First-principles data

Within HSE06, the (100) surface of Sc2Ge (P4/nmm) (10.1 Å film) is found to have a theoretical electronic band gap of 0.00 eV.
Within HSE06, the (110) surface of YZr4Ru5 (P4/mmm) (4.6 Å film) is found to have a theoretical electronic band gap of 0.00 eV.
CdPbP2 (I-42d) was studied in HSE06, where its theoretical electronic band gap equals 0.18 eV.
Within HSE06, the (110) surface of BNbO4 (F-43m) (8.1 Å film) is found to have a theoretical electronic band gap of 1.76 eV.